Task: estimate the DFT-LDA result for GaVS2Se2 (space group Pm) (remark: doubtful).
Answer: maximum local spin moment 0.000 μB

Task: estimate the DFT-LDA result for BaCoNiAs2 (space group I-4m2, no. 119) (remark: doubtful).
Answer: maximum local spin moment 0.303 μB